Calculated properties

Within DFT-PBEsol, LuCu2GaS4 (space group I-4, no. 82) is found to have a B0 of 80 GPa.
OsO4 (space group I-42m) was studied in rVV10, where its calculated bandgap equals 3.04 eV.
2H delafossite AuAlO2 was studied in SCAN+rVV10, where its V/N equals 11.0 A^3/atom.
GaAl2N3 (space group I-4m2, no. 119) (at 6 GPa) was studied in PET-OMat-S (machine-learned potential), where its κl,avg (300 K) equals 125.6 W/m-K, its phonon thermal conductivity κph in the plane normal to c at room temperature equals 147.8 W/m-K and its mean phonon thermal conductivity κph at room temperature, excluding phonon-isotope scattering equals 132.4 W/m-K.
Hf2ZrS6 (space group Cm) (+1% uniaxial strain along [100]) was studied in DFT-PBEsol, where its V/N equals 21.9 A^3/atom.
Al3Ga2N4As (space group R3m, no. 160) was studied in DFT-HSE06, where its formation enthalpy equals -0.82 eV atom⁻¹.
Cu2HgSiSeTe3 (space group Cm, no. 8) was studied in r²SCAN+SOC (remark: doubtful: it includes the strain energy of another functional's geometry), where its formation enthalpy equals -0.19 eV atom⁻¹.
Within mBEEF, NiMnCr4Se8 (space group F-43m) is found to have a density of states within about 0.4 eV of the Fermi energy of 0.368 states/eV per atom, a near-EF spin polarization of -31.95 % and a maximum spin magnetic moment on a single atom of 4.326 μ_B.